rev-vdW-DF2 gives CH3CH2I* → CH2CH2I* + H* on Ni(111) (remark: further bonds break past the saddle) a d(C–H) at the transition state for the bond being cleaved of 1.56 Å, a magnitude of the imaginary vibrational wavenumber at the saddle point, slab kept rigid of 933 cm⁻¹, a net Bader charge on the adsorbate in the activated complex of -0.06 e and a ΔE_ZPE‡ for the forward reaction of -0.19 eV.
PBEsol on HSE06 geometries gives the H–vacancy complex (H_i–V_Si) in zinc-blende Si0.5Ge0.5 [F-43m] (an ordered alloy, charge -1, spin 1, about C3v symmetry, nucleus: Si with 4 Ge at 2.40 to 2.43 Å, 2.43 Å from the atom with the most spin, mean of 6 alike) (remark: the isotropic part lacks core polarization) an A_iso(²⁹Si) of -11.7 MHz and a ²⁹Si anisotropic hyperfine parameter b (with A∥ = a + 2b) of -2.72 MHz.